Computed values

Within r2SCAN, AuInSn2 [P4/mmm] is found to have a DOS near E_F (about ±0.2 eV) of 0.361 states/eV per atom.
Within PBEsol, the (101) face of theta-Al2Cu [I4/mcm] (3.7 Å thick) is found to have a DOS near E_F (about ±0.2 eV) of 0.549 states/eV per atom.